Computed values

At the DFT (r2SCAN) level, Ca2NiPtZn (space group Imm2) shows a mean Bader basin volume (Ca) of 14.1 Å³, a mean Bader basin volume (Ni) of 20.9 Å³, a mean Bader basin volume (Pt) of 30.2 Å³ and a mean Bader basin volume (Zn) of 20.1 Å³.